* GaP [No. 216], perfect dislocation of pure screw character, Burgers vector 1/2⟨110⟩, line along ⟨110⟩, core structure: shuffle set, in the middle of a six-membered ring, dipole array with cores 19 Å apart: HSE06 on r2SCAN geometries (remark: the same calculation in r2SCAN missed its lab check; the lowest core is split in two, so its energy depends on the cell) E_core − E_core(lowest structure in r2SCAN) 0.094 eV/Å